Computed values

crystal & case & method & remark & number of free holes per dopant atom \\
\hline
AlAs (space group F-43m) doped with 6.8×10²⁰ cm⁻³ Zn occupying 3.12% of the Al sublattice & periodically repeated neutral dopants, lattice constants fixed at the undoped r2SCAN values, no SOC & r2SCAN & not checked against measurements & 1 \\
BN in the cubic F-43m structure with 6.25% of the B atoms replaced by Be (5.3×10²¹ cm⁻³) & periodically repeated neutral dopants, lattice constants fixed at the undoped r2SCAN values, no SOC & r2SCAN & not checked against measurements & 1 \\